DFT results

harmonic transition-state theory on optB88-vdW//rev-vdW-DF2 run on surface reaction CH3NH2* → CH2NH2* + H* on the Si-terminated PtSi(011) surface (axes b < a < c) (remark: the same calculation in rev-vdW-DF2 missed its lab check on barriers; the barrier may be too low, as DFT didn't follow the whole path; a much lower path may exist) finished: log10 of the forward rate constant in s⁻¹ (200 °C) = -1.2, log10 of the forward rate constant in s⁻¹ (300 °C) = 1.3, log10 of the forward rate constant in s⁻¹ (400 °C) = 3.2, log10 of the backward rate constant in s⁻¹ (300 °C, per site at unit coverages) = 1.6, log10 of the reaction probability per collision from the gas (300 °C) = -3.1
r²SCAN run on 3C-SiC [F-43m], Zn on Si's site, in its lowest form at each charge (remark: not checked against measurements) finished: relaxation volume (charge 0) = 4.7 Å³, slope of the formation energy with tensile biaxial strain in the (001) plane (charge 0) = -91 meV/%, slope of the formation energy with tensile strain under uniaxial stress along [110] (charge 0, minimum over orientations) = -59 meV/%, slope of the formation energy with tensile strain under uniaxial stress along [110] (charge 0, maximum over orientations) = -37 meV/%
r²SCAN run on O_i in a-In-Ga-Zn-O (In:Ga:Zn = 3:1:1), charge -2, as an oxide ion, with O bonded to In at 2.15 Å, In at 2.23 Å, In at 2.31 Å, In at 2.39 Å (remark: a learned potential made the glass) finished: highest harmonic wavenumber of the defect's atoms, with the host held = 453 cm-1, Bader charge of that O = -1.31 e
HSE06 on r2SCAN geometries run on low-density amorphous InGaZnO4 (5.24 g/cm³), O atom (bonded to 2 In and 1 Ga at 1.82 to 2.14 Å), defect-free, quenched sample 4 (remark: such values missed their lab check; a learned potential made the glass) finished: quadrupole coupling C_Q of ¹⁷O = 5.21 MHz
PBEsol run on substitutional C on the Si sublattice at the Σ5 (210)/[001] STGB in fluorite NiSi2, one solute atom per 1.30 nm² (remark: not checked against measurements; the cut leaves faces that lie above the crystal's plain ones) finished: Rice-Wang change in the work of separation per solute atom (negative if embrittling) (solute at its most stable site on either fracture surface) = -0.03 eV
r2SCAN + defect scattering theory run on cubic niobium [No. 229], substitutional Ca finished: residual resistivity in the dilute limit = 5.30 μΩ cm per at.%
HSE06 on r2SCAN geometries run on amorphous InGaZnO_x (In/Ga/Zn molar ratio 1/3/2), O atom (bonded to 3 Zn; to 1 Ga and 3 Zn without the defect; 2.33 Å from the defect) at an O vacancy (charge +2; the missing O was bonded to 1 Ga and 2 Zn; nearest metals Zn at 2.4 Å, Zn at 2.6 Å, Ga at 2.8 Å, Ga at 3.4 Å and Ga at 3.4 Å) (remark: such values missed their lab check; a learned potential made the glass) finished: quadrupole coupling C_Q of ¹⁷O = 5.42 MHz
r2SCAN+rVV10 run on amorphous SiOCN with 11% H (modelled as Si40O40N18C10H14), one Ar atom (remark: not checked against measurements; the glass is a bond-switching model) finished: solution energy at the lowest site (from the free gas, negative if bound, median over 5 cells) = -0.28 eV, solution energy at the lowest site with zero-point energy (from the free gas, negative if bound, median over 5 cells) = -0.27 eV
ωB97M-V//ωB97X-D3(BJ) run on gaseous Hf(EtCp), name: (ethylcyclopentadienyl)hafnium (remark: a ground state's spin is unsure; spin-contaminated) finished: change in the cation's energy on relaxing from the neutral's geometry = -0.04 eV
r2SCAN+rVV10//rev-vdW-DF2 run on AlH(CH3)Cl* → AlHCl* + CH3* on Al/Rh-terminated RhAl(110) (remark: the same calculation in rev-vdW-DF2 missed its lab check) finished: activation barrier from the adsorbed reactant = 0.59 eV, energy of the transition state relative to the gas-phase reactant = -2.39 eV
PBEsol run on anatase TiO2 supercell of 8 formula units with 1 Gd substituting for Ti and 1 F for O, lowest arrangement found, stress-free, space group Cm, the ideal anatase cell's axes a ≤ b (remark: the same calculation in PBEsol on the r2SCAN+rVV10 structure missed its lab check) finished: optical permittivity along a = 5.74, optical permittivity along b = 6.24, optical permittivity along c = 5.67
r²SCAN run on interstitial C at the (8 -9 1 12)/(3 2 -5 -18) asymmetric grain boundary (64°) of hcp Ru, site ranked 2 of 106 from the most stable by a learned potential, 0.8 solute atoms per nm² finished: shortest C-Ru distance = 2.05 Å, Bader charge of the C solute = -0.78 e, Voronoi volume of the C solute = 10.5 Å³
r2SCAN with semicore states run on amorphous InGaZnO_x (In/Ga/Zn molar ratio 2/2/1), Ga atom (bonded to 5 O at 1.88 to 2.22 Å), defect-free, quenched sample 3 (remark: such values missed their lab check; a learned potential made the glass) finished: quadrupole coupling C_Q of ⁷¹Ga = -29.3 MHz
PBEsol on r2SCAN+rVV10 geometries run on V_O at the 180° (100) domain wall in orthorhombic Pca2_1 Hf0.5Zr0.5O2, with the tetragonal pattern reversed and the polar layers in register, cations ordered in planes that alternate along c, charge +2, defect at (0.25, 0.75, 0.25) of the non-polar parent's cell, 3-fold O site, one defect per 51 Å² of wall, wall moving with oxygen crossing the cation plane (remark: not checked against measurements) finished: barrier for the same area of wall without the defect = 0.116 eV
r2SCAN ΔSCF run on zinc-blende GeSi [No. 216], Se on the Si site, an ordered alloy, charge +2, atom: Si with 4 Ge at 2.39 to 2.41 Å, 4.0 Å from the defect (remark: such values missed their lab check; one k-point can split like atoms by about 0.3 eV; the frozen core may make Si's shifts 10 to 20% too large) finished: core-level Si 2p binding-energy shift (relative to the perfect crystal) = 0.55 eV, initial-state part of the Si 2p shift (relative to the perfect crystal) = 0.55 eV, final-state (screening) part of the Si 2p shift (relative to the perfect crystal) = 0.00 eV
optB88-vdW//r2SCAN+rVV10 run on clean Cu(111), bis(cyclopentadienyl)ruthenium adsorbed on a full inhibitor layer of acetic acid (bound by AcOH → C2H3O2* + ½ H2; 6.7 per nm²), 1.48 nm² cell (remark: not checked against measurements) finished: molecular adsorption energy (negative if bound) = -0.55 eV